DFT results

Task: estimate the HSE06 result for orthorhombic NbW3 (#71).
Answer: lowest ω_opt(Γ) (< 0 if imaginary) 157.8 cm-1